Calculated properties

Within a mean-field microkinetic model on RPBE//rev-vdW-DF2 (worse than guessing on published processes), thermal atomic layer deposition of Ru on Ru(10-15) from Ru(dmbd)(CO)3 and H2O, with the metal precursor dosed first (doses: 10 Pa for 2 s then 100 Pa for 10 s, with 5 s purges, dmbd: 2,3-dimethylbutadiene) (remark: this model missed its lab check; every site acts as a step edge in the model; the precursor already loosens a ligand as it lands; the model has no sink for the precursor's carbon, so any that stays limits growth; self-limited growth) is found to have a net Ru GPC at 300 °C of 0.29 atoms/nm².

The reaction O-SiH2(NMe2)* + NH3 → O-SiH2(NH2)* + HNMe2 (co-reactant's ligand exchange; following O-H* + SiH2(NMe2)2 → O-SiH2(NMe2)* + HNMe2; the grafted Si is bonded to one O of the surface) on α-cristobalite SiO2(101) surface with 4.9 single silanol groups/nm² (1.63 nm² cell) was studied in transition-state theory on HSE06-D3(BJ)//r²SCAN+rVV10 with a ωB97M-V cluster correction (remark: r2SCAN+rVV10 missed its lab check on barriers; a higher saddle may lie on the way), where its log10(k_f/s⁻¹) at 300 °C starting from the adsorbed pre-reaction complex equals 3.2 and its log10(k_f/s⁻¹) at 400 °C starting from the adsorbed pre-reaction complex equals 4.2.

H transfer from AlH2(acac)* to the Pt(111) surface, forming AlH(acac)* (acac: acetylacetonate) was studied in harmonic transition-state theory on RPBE//rev-vdW-DF2 (remark: a pose with a barely broken bond is lower; the saddle is mainly another motion than the bond's breaking), where its log10 of the site-normalized backward rate constant in s⁻¹ at unit coverages, 300 °C equals -9.9.

Within ωB97M(2) with measured sublimation enthalpies, the reaction NiCp2(g) + 20 N2O(g) → Ni(s) + 10 CO2(g) + 5 H2(g) + 20 N2(g) (remark: the same calculation in ωB97M-V missed its lab check) is found to have a reaction enthalpy at 298 K of -60.41 eV.

A Zn atom (bonded to 4 O; 3.42 Å from the defect) at an O vacancy with one H 4.3 Å away (charge +1; as H on metal; the missing O was bonded to 3 Ga and 1 Zn; the metals nearest to the vacant site are Ga at 2.1 Å, Zn at 2.2 Å, Ga at 2.4 Å, Ga at 2.5 Å and Ga at 3.1 Å) in a-InGaZnO4 (low density, 5.53 g/cc) was studied in r²SCAN (remark: not checked against measurements; a learned potential made the glass; the structure isn't a minimum in HSE06; without the cell's charged background, about 0.2 eV higher per unit of positive charge; with the core hole its sign may differ), where its initial-state contribution to the Zn 1s binding energy shift from the average over Zn atoms in the defect-free film equals 0.01 eV and its initial-state Zn 1s core-level binding energy shift relative to the same atom in the defect-free structure equals -0.06 eV.

Within PBE0-D3(BJ)/SMD//B3LYP-D4, the oxidative attack of aqueous H2O2, accompanied by the H3O⁺ ion, on the Ge–Si bond of the GeH2(SiH3)-SiH3 cluster representing SiGe (3 further explicit waters, etchant at 1 mol/L, its parts already together, one-step oxidation) (remark: this method missed its lab check; the change with temperature is unreliable; ωB97M-V's barriers for Ge and SiGe are far above those from measured etch rates) is found to have a log10 of the pseudo-first-order Eyring rate constant per bond in s⁻¹ at 80 °C and 1 mol/L preassociated etchant of -6.5.

Within r²SCAN+rVV10, the band of the symmetric C-H stretch of CH3 bonded to Si (3 modes per cell) at the reacting site after the step O-H* + SiMe3(NMe2) → O-SiMe3* + HNMe2 on β-Si3N4(0001) with 6.0 OH and 6.0 NH per nm² (1.5 nm² cell) (remark: the product may have lower forms) is found to have a mean bond distance of the stretching bonds of 1.095 Å and a longitudinal Cartesian force constant between the bonded atoms of 29.9 eV/Å².

Within r²SCAN on HSE06 geometries, S_{O}-V_{Ga} in monoclinic Ga2O3 (charge 0, spin 1/2, on the Ga site with 4 O at a mean 1.84 Å and the O site with 3 Ga at a mean 1.87 Å, about C1 symmetry, nucleus: O with 1 S at 1.60 Å and 1 Ga at 2.02 Å, 1.6 Å from the atom with the most spin) (remark: a lower, rearranged state exists) is found to have a ¹⁷O quadrupole coupling constant of -10.1 MHz and a Voronoi spin population of the atom of 0.116 electrons.